PBEsol + Boltzmann transport with a constant mean free path run on epsilon-dititanium nitride (space group No. 136), crystal structure from r2SCAN (remark: the same calculation in r2SCAN missed its lab check; so anisotropic that a polycrystal's value can lie far from the mean) finished: Hall carrier concentration nH at 295 K (from the magnitude of the mean RH) = 3.72 ×10²² cm⁻³, Hall mobility μH at 295 K per nanometer of mean free path = 1.32 cm²/(V s)
r2SCAN+SOC + Boltzmann transport with a constant mean free path run on La2Ir7 (space group No. 166), crystal structure from r2SCAN (remark: the same calculation in r2SCAN missed its lab check) finished: Hall carrier concentration nH at 295 K (from the magnitude of the mean RH) = 29.4 ×10²² cm⁻³, Hall mobility μH at 295 K per nanometer of mean free path = 0.0996 cm²/(V s)
r2SCAN + Boltzmann transport with a constant mean free path run on Zr5Sn3 (space group No. 193), crystal structure from r2SCAN (remark: this method missed its lab check) finished: Hall carrier concentration nH at 295 K (from the magnitude of the mean RH) = 2.19 ×10²² cm⁻³, Hall mobility μH at 295 K per nanometer of mean free path = 0.979 cm²/(V s)
LAK + Boltzmann transport with a constant mean free path run on MoNi3 (space group No. 59), geometry optimized at the r²SCAN level, axis convention a < c < b (remark: the same calculation in r2SCAN missed its lab check; so anisotropic that a polycrystal's value can lie far from the mean) finished: Hall carrier concentration nH at 295 K (from the magnitude of the mean RH) = 10.4 ×10²² cm⁻³, Hall mobility μH at 295 K per nanometer of mean free path = 0.577 cm²/(V s)